Simulation summary

We ran DFT (r2SCAN) on the (10-10) facet of rhombohedral Au3 Ca4 Rh1 [R-3m] (5.7-Å-thick slab) and found that its E_surf is 0.77 J/m^2.
When Ni2Ag2In5Bi [P3m1] is calculated with r2SCAN+rVV10, the density of states within about 0.2 eV of the Fermi energy is 0.459 states/eV per atom.
We ran BLYP on the (110) facet of monoclinic Ag2 Au7 In2 [C2/m] (6.2-Å-thick slab) and found that its calculated band gap is 0.00 eV.
When the neutral point defect V_{Mo} (next to 2 Mo and 6 W) in cubic Mo5 W3 [Im-3m] (32-atom simulation cell) is calculated with DFT (r2SCAN), the density of states within about 0.4 eV of the Fermi energy is 0.501 states/eV per atom.
We ran DFT-PBEsol on the point defect Ti_{Ta} in monoclinic O4 Sm1 Ta1 [P2/c] (sublattice concentration 1/4) and found that its total magnetic moment per cell is 19 μB and its largest local spin magnetic moment μ_spin is 4.858 μB.
We ran DFT-PBEsol on the (10-10) surface of Zr3MnAl3Si2 [P-62m] (22.7 Å film) and found that its density of states within about 0.2 eV of the Fermi energy is 0.522 states/eV per atom.
When the point defect Ti_{Nb} (14-fold site) in orthorhombic C1 Ga1 Nb3 [Cmcm] (sublattice concentration 1/18) is calculated with r2SCAN+rVV10+SOC (remark: doubtful: it includes the strain energy of another functional's geometry), the energy of substitution is -0.34 eV.
We ran DFT (r2SCAN) on Cd substituting for Ga in Mo2GaC MAX phase [P63/mmc] (1 in 8) and found that its lattice parameter a is 3.054 Å, its c lattice constant is 13.24 Å, its mean dopant-site bond length (CN = 12) is 2.960 Å and its relative change in volume per atom is 0.989 %.
When the point defect Sn_{Ga} in tetragonal Al3 Ga1 Y2 Zn4 [P-4m2] (sublattice concentration 1/4) is calculated with hybrid DFT (HSE06), the energy of substitution is 0.44 eV.
We ran r2SCAN+D3(BJ) on a sheet of Bi5SbSe2Te7 [Cm] (1 layer) and found that its cleavage energy Ecl is 0.31 J/m^2.
When RhPd4Ni4 [I4/mmm] is calculated with DFT-PBEsol, the net spin moment is 0.60 μB/atom.
When Nb5Pt3O [P63/mcm] is calculated with OFR2, the density of states within about 0.4 eV of the Fermi energy is 0.740 states/eV per atom.
We ran WC on the (010) facet of monoclinic Bi1 Se3 Sn1 [P21/m] (6.0-Å-thick slab) and found that its calculated band gap is 0.00 eV.
When trigonal Co2 Mo1 Rh1 [P3m1] is calculated with SevenNet-l3i5 (machine-learned potential), the C44 is 43.29 GPa, the Poisson's ratio (Voigt–Reuss–Hill average) is 0.383, the aggregate compressional wave velocity VP is 5.806 km/s, the transverse wave speed cT in a polycrystalline solid is 2.529 km/s and the θD from elastic constants is 360.7 K.
When the (10-11) facet of rhombohedral Ag3 In3 Mg1 [R-3] (12.7-Å-thick slab) is calculated with hybrid DFT (HSE06) (remark: doubtful: it includes the strain energy of another functional's geometry), the E_surf is 0.76 J/m^2.
When tetragonal Ca3 O7 V2 [I4/mmm] is calculated with DFT-PBEsol, the density of states within about 0.4 eV of the Fermi energy is 0.287 states/eV per atom.